{"compound": "a-SiO2 slab with 4.1 surface OH per nm²", "system": "reaction [C4H12NSi]* + Mo(C6H6)2 → [C4H12NSi]Mo(C6H6)* + C6H6 at a full inhibitor layer of bis(dimethylamino)dimethylsilane (bound by SiMe2(NMe2)2 + H* → SiC4H12N* + C2H7N; 2.1 per nm²), less one molecule per cell,, A = 1.45 nm² per cell", "method": "HSE06-D3(BJ)//r2SCAN+rVV10", "remark": "not checked against measurements; from a constrained structure, not a true saddle; one patch of a glass that a learned potential made; the reference layer relaxed to a lower form; the slab has a lower form", "energy barrier with respect to the adsorbed state [eV]": 2.93}
{"compound": "otherwise H-covered 4H-SiC(0001)", "system": "reaction B(CH3)3(g) → B(CH3)2* + CH3* (dissociative adsorption) at two neighbouring top atoms (bare Si and bare Si), A = 0.98 nm² per surface cell", "method": "r2SCAN+rVV10", "remark": "this method missed its lab check on barriers; a spin crossing wasn't calculated", "activation energy with respect to the adsorbed reactant [eV]": 0.10, "energy barrier of the reverse step [eV]": 1.98, "max(E_j − E_i) over all states i and later states j of the reaction path [eV]": 0.10}
{"compound": "amorphous Al2O3 with 7.2 OH per nm²", "system": "reaction O-H* + SiHCl3 → O-SiHCl2* + HCl, 1.11 nm² cell", "method": "optB88-vdW//r2SCAN+rVV10", "remark": "r2SCAN+rVV10 missed its lab check on barriers; includes a surface proton's move; one patch of a glass that a learned potential made; other bonds change too; the slab has a lower form", "energy barrier with respect to the adsorbed state [eV]": 0.14}
{"compound": "amorphous HfO2 with 6.7 F per nm²", "system": "ligand transfer F* + Al(CH3)3 → CH3* + AlF(CH3)2, which hands CH3 to a top Hf atom (originally bonded to 5 F and 1 O), 1.19 nm² cell", "method": "HSE06-D3(BJ)//r2SCAN+rVV10", "remark": "r2SCAN+rVV10 missed its lab check on barriers; a higher saddle may lie on the way; a lower path may exist; one patch of a glass that a learned potential made; the surface is metastable, as it has a lower form", "reaction barrier with respect to the adsorbed reactant [eV]": 0.60, "transition state energy with respect to the separated reactants [eV]": -0.59, "reverse activation barrier relative to the adsorbed products [eV]": 0.94, "maximum energy climb along the path through desorption, from any state to a later one [eV]": 1.68}